Simulation summary

| crystal | system | functional | remark | atoms-in-molecules (AIM) charge on O in the ground state [e] | Bader charge of O with the core hole (hole charge included) [e] |
|---|---|---|---|---|---|
| clean monoclinic HfO2(001) slab | surface O atom (bonded to 2 Hf, and to Zn of the adsorbate; level with the adsorbate-free surface's top heavy atom; one of 2 alike) beside intact adsorbed ZnEt2, coverage 0.95 per nm² | r2SCAN on r2SCAN+rVV10 geometries | the surface is metastable, as it has a lower form | -1.30 | -0.79 |